Substitutional La on the Zr site adjacent to the O vacancy (LaZr–VO) in monoclinic zirconium dioxide (charge +1, on the O site with 3 Zr at 2.05 to 2.16 Å, atom: O with 4 Zr at 2.12 to 2.41 Å, 2.2 Å from the defect) was studied in r²SCAN, where its QTAIM atomic charge of O in the ground state equals -1.39 e and its change in O Bader charge relative to the perfect crystal equals -0.03 e.
the bimolecular gas-phase exchange MoO₂I₂ + Al(C₂H₅)₃ → MoO₂(C₂H₅)I + Al(C₂H₅)₂I was studied in PW6B95-D3(BJ)//ωB97X-D3(BJ) (remark: not checked against measurements), where its Δ_rH(298 K) equals -48.9 kJ/mol.
the bimolecular gas-phase exchange CuI + SiH₂Cl₂ → CuH + SiHCl₂I was studied in ωB97X-D3(BJ), where its change in entropy from reactants to products at 298 K and 1 bar equals -3.3 J/(mol K) and its ZPE contribution to the enthalpy of reaction equals -9.3 kJ/mol.
Al₃Sc(111)/SiO₂(0001) coincidence interface (α-quartz, O-terminated), Co on Sc site (substituting for Sc 2.9 Å from the interface plane, one solute atom per 0.87 nm², matched at 3:4 surface cells, rotated by 30°, SiO2 strained by 1.7% and 1.7%) was studied in r²SCAN (remark: not checked against measurements; an idealized interface, with no sites tried inside the SiO2; the partner has distorted; a lower structure may exist), where its solute binding energy relative to a substitutional site in bulk Al₃Sc, negative if bound equals -0.67 eV.
Within DD-RSH-CAM, substitutional Mo on the C site (MoC) in silicon carbodiimide nitride [Aea2] (remark: less sure for a partly filled d or f shell) is found to have a trap level E_t − E_v (+2/+1) of 2.03 eV, a trap depth E_c − E_t (+2/+1) of 5.43 eV, a trap level E_t − E_v (+1/0) of 3.23 eV, a trap depth E_c − E_t (+1/0) of 4.23 eV, a trap level E_t − E_v (0/-1) of 4.36 eV and a trap depth E_c − E_t (0/-1) of 3.10 eV.
Within r²SCAN, B interface diffusion at the Cu(111) ∥ TaN(0001) CSL interface (WC-type TaN, N termination) (matched at 4:3 surface cells, rotated by 30°, TaN strained by -0.6% and -0.6%) (remark: this method missed its lab check; an idealized interface) is found to have an activation energy Q for diffusion parallel to [1̄01], incl. any defect formation of 1.40 eV, an activation energy Q for diffusion parallel to [12̄1], incl. any defect formation of 1.40 eV, an activation energy in the easiest direction minus the bulk value of 0.44 eV and a lowest grain-boundary diffusion activation energy relative to bulk, including the segregation energy of -1.04 eV.
the aqueous cleavage of the Si-O bond of SiH2(SiH3)-OH (a cluster model of silicon) by OH⁻ (3 further explicit waters, etchant at 1 mol/L, associative path) was studied in ωB97M-V/SMD//B3LYP-D4 (remark: this method missed its lab check), where its gas-phase electronic energy component of the Gibbs free energy of activation at 25 °C equals 36.5 kJ/mol, its solvation contribution to the Gibbs free energy of activation (implicit solvent, 25 °C) equals 8.0 kJ/mol, its ΔZPVE term in ΔG‡ (25 °C) equals -1.5 kJ/mol, its thermal enthalpy correction to ΔG‡ (excluding ZPE) at 25 °C equals -5.1 kJ/mol and its -TΔS term in the Gibbs free energy barrier at 25 °C equals 12.5 kJ/mol.
the gas-phase dissociative ionization e⁻ + SbMe2Ph → SbMePh⁺ + CH3 + 2 e⁻ was studied in CCSD(T)//ωB97X-D3(BJ) (remark: not checked against measurements), where its thermochemical threshold at 0 K equals 9.53 eV.
A C atom (in C9H21O3Ti; bonded to H, O and 2 C; one of 3 alike) of the adsorbed product of the step O-H* + Ti(OiPr)4 → O-Ti(OiPr)3* + iPrOH on monoclinic HfO₂(001) hydroxylated to 7.6 bridged OH groups/nm² (coverage 0.95 per nm²) was studied in r²SCAN on r²SCAN+rVV10 geometries (remark: the product may have lower forms), where its atoms-in-molecules (AIM) charge on C in the ground state equals 0.60 e, its Bader charge of C with the core hole (hole charge included) equals -0.51 e, its Bader electrons gained by the adsorbate upon core-hole creation (overestimates the charge transfer) equals 0.16 and its CLS_max − CLS_min for C 1s over like atoms (initial state) equals 0.27 eV.
An In atom (bonded to 5 O; to 6 O without the defect; 2.60 Å from the defect) at an O vacancy (charge +2; the missing O was bonded to 4 In; nearest metals In at 2.6 Å, In at 2.7 Å, In at 2.7 Å, In at 2.8 Å and Zn at 3.4 Å) in In-Zn-O in the amorphous phase (In:Zn at. ratio 1:1) was studied in r²SCAN (remark: not checked against measurements; a learned potential made the glass; includes a lasting rearrangement of the glass; without the cell's charged background, about 0.2 eV higher per unit of positive charge; with the core hole its sign may differ), where its initial-state ΔBE(In 1s) vs. the In mean in the defect-free film equals 0.40 eV and its initial-state indium 1s core-electron binding energy minus that of the same atom without the defect equals 0.31 eV.
Within LAK on r²SCAN geometries, an O atom (bonded to 2 In and 2 Ga; 2.66 Å from the defect) at an O vacancy (charge 0; the missing O was bonded to 1 In and 2 Ga; nearest metals In at 1.3 Å, Ga at 1.8 Å, Ga at 2.4 Å, In at 3.3 Å and Zn at 3.5 Å) in amorphous In-Ga-Zn oxide (In:Ga:Zn = 2:3:1) (remark: such values missed their lab check; a learned potential made the glass; the sign means little, as η is near 1) is found to have an electric quadrupole coupling constant C_Q of the O-17 nucleus of -2.51 MHz.
Within r²SCAN, polar orthorhombic (Pca21) Hf₀.₅Zr₀.₅O₂ with Zn on 3.12% of the cation sites and compensating vacancies on 1.56% of the O sites ((111) film at +2% biaxial strain, one quasi-random Zr16Hf15ZnO63 cell, uniform polarization reversal with the polar and spacer layers swapping roles) (remark: not checked against measurements) is found to have a total energy change on polarization reversal with the dopant configuration frozen of 9.7 meV per formula unit and a P_s = ΔP/2 along the c axis of 42.1 μC cm⁻².
Within PBE0-D3(BJ)/SMD//B3LYP-D4, the aqueous reaction NH2OH + SiH(OH)3 → Si(OH)3(ONH2) + H2 (undissociated molecules at 1 mol/L in pure water, no explicit solvent) (remark: checked against only a few measurements) is found to have a ΔG at 25 °C of -66.3 kJ/mol.
Within r²SCAN+rVV10, rearranged bare C54-TiSi₂(001) carrying 3.8 adsorbed Br per nm² (1.57 nm² cell) (remark: a rebuilt layer, which a real surface needn't reach) is found to have a mean net atomic charge (Bader) before modification, surface Ti that gains 1 added Br neighbours of 1.26 e, a Q_Bader (mean, after modification) of surface Ti bonded to 1 added Br of 1.36 e, a mean interatomic distance prior to modification along the retained back-bonds to Si and Ti neighbours, for surface Ti later bound to 1 newly introduced Br of 2.636 angstrom and an average bond length d_avg of unbroken back bonds to Si and Ti (modified surface, surface Ti bonded to 1 added Br) of 2.706 angstrom.
nitrogen substituting for oxygen in amorphous indium gallium zinc oxide (In:Ga:Zn = 1:1:2) (mean over 3 sites with 2 In + 2 Zn around the replaced O) was studied in HSE (remark: a learned potential made the glass; not checked against measurements, and a related check on crystals missed), where its reaction energy E_r for occupying the vacant O site from ½N₂ (charge state going from +2 to -1, electron chemical potential at the CBM, negative if downhill) equals -0.37 eV.
Within PBE0-D3(BJ)/SMD//B3LYP-D4 with 12 explicit outer waters, the reaction [Ru(C₃H₂O₄)₂(H₂O)₂]⁻(aq) ⇌ [Ru(C₃H₂O₄)₂(OH)(H₂O)]²⁻(aq) + H⁺(aq) (ligand, in any protonation state: malonate) (remark: the same calculation in ωB97M-V/SMD missed its lab check; the method's mean absolute error on like measurements is 2.2 log units) is found to have an acid ionization constant (pK_a) at 25 °C of 7.3.